DFT results

According to r²SCAN+rVV10, the reaction Sn-O-H* + AlMe3 → Sn-O-AlMe2* + CH4 (next cycle's ligand exchange; following O-H* + SnCl4 → O-SnCl3* + HCl and then O-SnCl3* + H2O → O-SnCl2(OH)* + HCl and then O-SnCl2(OH)* + H2O → O-SnCl(OH)2* + HCl and then O-SnCl(OH)2* + H2O → O-Sn(OH)3* + HCl; the grafted Sn is bonded to one O and one OH of the surface) on α-cristobalite SiO2(101) with 4.9 single silanols per nm² (1.63 nm² cell) (remark: the starting surface has a lower form) has a zero-point correction to the activation barrier (from the adsorbed state) of -0.09 eV, a zero-point correction to the transition-state energy (relative to the separated reactants) of -0.04 eV, a zero-point correction to the adsorption energy before reaction of 0.05 eV and a zero-point correction to the reaction energy (from the separated reactants to the separated products) of 0.03 eV.
According to r²SCAN+rVV10, the reaction F* + H* → HF(g) (recombinative desorption) at the two atoms of one dimer (C-F and C-H) on otherwise H-saturated diamond(001)-2×1 slab (1.01 nm² slab cell) has a zero-point correction to the activation barrier of -0.22 eV and a zero-point correction to the reaction energy (to the separated products) of -0.16 eV.
According to r²SCAN+rVV10, the reaction SiCl3* → SiCl2* + Cl* (decomposition of an adsorbed fragment; the group's Cl moves to a surface Si atom that is two bonds from its site, and its Si atom bonds to a surface Si atom that is bonded to its site) at two neighbouring rebonded atoms at a step's foot (Si-SiCl3 and Si-Cl) on (001)-oriented silicon with an otherwise bare 2×1 surface and rebonded SB step edges (4.73 nm² slab cell) (remark: a bare dimer is flat rather than buckled in some state; its electronic state is in doubt; the steps were kept buckled, though a level form with spins is lower in some methods) has a zero-point correction to the activation barrier of -0.02 eV and a zero-point correction to the reaction energy of 0.01 eV.